First-principles data

| compound | case | method | average distance between the defect P atom and 4 neighboring C atoms [angstrom] |
|---|---|---|---|
| 4H-silicon carbide | P-Ga pair (P_Si–Ga_Si), 4H structure, net charge 0, Cs-symmetric geometry | RPBE at r2SCAN's lattice | 1.816 |